Computed values

We ran DD-r2SCANH with spin-orbit coupling on PbZrO3 (space group Pbam) and found that its energy by which the lowest direct gap exceeds the band gap with the DD-r2SCANH functional is 0.00 eV.